Simulation summary

Q: What does rev-vdW-DF2 give for Li2PdI6 (lithium palladium iodide) (space group #162) (remark: without LO-TO splitting)?
A: The highest zone-center phonon is 261 cm⁻¹.

Task: estimate the SevenNet-0 (machine-learned potential) result for NbRu3Ni2Al4 (space group Amm2) (remark: without LO-TO splitting).
Answer: highest zone-center phonon 322 cm⁻¹

Task: estimate the MACE-MPA-0 (machine-learned potential) result for HfW3C4 (space group C2/m) (remark: without LO-TO splitting).
Answer: highest zone-center phonon 616 cm⁻¹

Q: What does DFT (PBEsol) give for MnFe6Ge6 (space group P6/mmm) (remark: without LO-TO splitting)?
A: The highest zone-center phonon is 370 cm⁻¹.

Task: estimate the MACE-MPA-0 (machine-learned potential) result for CHf3Sb (space group #63) (remark: without LO-TO splitting).
Answer: highest zone-center phonon 465 cm⁻¹

Q: What does DFT (PBEsol) give for YCu4P2 (space group P42/mnm) (remark: without LO-TO splitting)?
A: The highest zone-center phonon is 347 cm⁻¹.

Measurements on YNbO4 (M fergusonite (monoclinic), C2/c) find a highest zone-centre phonon of 815 cm⁻¹ (powder, Raman-active modes only, Raman spectroscopy).
Q: What does DFT (PBEsol) give for YNbO4 (yttrium niobium oxide) (space group #13) (remark: without LO-TO splitting)?
A: The highest zone-center phonon is 793 cm⁻¹.

Task: estimate the SevenNet-l3i5+D3(BJ) (machine-learned potential) result for InGa3Se4 (indium gallium selenide) (space group #8) (remark: without LO-TO splitting).
Answer: highest zone-center phonon 272 cm⁻¹

Task: estimate the MACE-MPA-0 (machine-learned potential) result for Sc2Mn2Ga2C (scandium manganese gallium carbide) (space group #12) (remark: without LO-TO splitting).
Answer: highest zone-center phonon 599 cm⁻¹

Task: estimate the DFT (PBEsol) result for the V-Fe-Ga compound VFeGa (space group #107) (remark: without LO-TO splitting).
Answer: highest zone-center phonon 362 cm⁻¹

Q: What does SevenNet-0 (machine-learned potential) give for YPd2Sb (yttrium palladium antimonide) (space group #194) (remark: without LO-TO splitting)?
A: The highest zone-center phonon is 142 cm⁻¹.

Task: estimate the MACE-MPA-0+D3(BJ) (machine-learned potential) result for Ag2CdGeSe2Te2 (space group Fmm2) (remark: without LO-TO splitting).
Answer: highest zone-center phonon 222 cm⁻¹

Task: estimate the PET-OMat-S (machine-learned potential) result for the Ca-Ag compound Ca2Ag (space group #189) (remark: without LO-TO splitting).
Answer: highest zone-center phonon 194 cm⁻¹

Q: What does r2SCAN meta-GGA give for MnFe2Ge (space group F-43m) (remark: doubtful; without LO-TO splitting)?
A: The highest zone-center phonon is 279 cm⁻¹.

Task: estimate the MACE-MPA-0 (machine-learned potential) result for Zr2Ni2GaSb (zirconium nickel gallium antimonide) (space group #122) (remark: without LO-TO splitting).
Answer: highest zone-center phonon 243 cm⁻¹

Q: What does PET-OMat-S (machine-learned potential) give for K2CaBr4 (potassium calcium bromide) (space group #12) (remark: without LO-TO splitting)?
A: The highest zone-center phonon is 199 cm⁻¹.

Task: estimate the DFT (PBEsol) result for HgZn2Te3 (mercury zinc telluride) (space group #9) (remark: without LO-TO splitting).
Answer: highest zone-center phonon 184 cm⁻¹

Q: What does SevenNet-l3i5 (machine-learned potential) give for YPd7Si2 (yttrium palladium silicide) (space group #139) (remark: without LO-TO splitting)?
A: The highest zone-center phonon is 365 cm⁻¹.

Q: What does Stillinger-Weber (force field) give for Cd3Se2Te3Zn2 (space group #160) (remark: without LO-TO splitting)?
A: The highest zone-center phonon is 293 cm⁻¹.

Task: estimate the SevenNet-l3i5 (machine-learned potential) result for Ca3Ir2Ge4 (calcium iridium germanide) (space group #12) (remark: without LO-TO splitting).
Answer: highest zone-center phonon 238 cm⁻¹

Task: estimate the DFT (PBEsol) result for CoCrP2 (cobalt chromium phosphide) (space group #26) (remark: without LO-TO splitting).
Answer: highest zone-center phonon 440 cm⁻¹

Task: estimate the PET-OMat-S (machine-learned potential) result for the Ni-Au-Zn compound NiAuZn3 (space group #11) (remark: without LO-TO splitting).
Answer: highest zone-center phonon 199 cm⁻¹

Task: estimate the PET-OMat-S (machine-learned potential) result for Y2NiAs2 (yttrium nickel arsenide) (space group #194) (remark: without LO-TO splitting).
Answer: highest zone-center phonon 250 cm⁻¹

Q: What does DFT (PBEsol) give for YBiSe (space group P4/nmm) (remark: without LO-TO splitting)?
A: The highest zone-center phonon is 178 cm⁻¹.